When the CaNb2O6 (100)/ZnAl2Se4 (100) interface is calculated with r2SCAN+rVV10, the work of separation is 0.215 J/m², the shortest distance across is 3.06 Å and the interface dipole is -0.417 eV.
We ran r2SCAN+rVV10 on P4/nmm PbClF(001) on I-42d CdSnP2(100) and found that its work of separation is 0.404 J/m², its shortest distance across is 2.76 Å and its interface dipole is 0.206 eV.
We ran r2SCAN+rVV10 on the RuSi (110)/Ar (110) interface and found that its work of separation is 0.106 J/m², its shortest distance across is 3.72 Å and its interface dipole is 0.171 eV.
We ran r2SCAN+rVV10 on a Sn (100)/LiNbO3 (11−20) stack (remark: this method failed a lab check: a work of adhesion's change between two substrates) and found that its work of separation is 0.370 J/m², its work of adhesion (at most twice the metal's surface energy) is 0.369 J/m² and its contact angle is 112 degrees.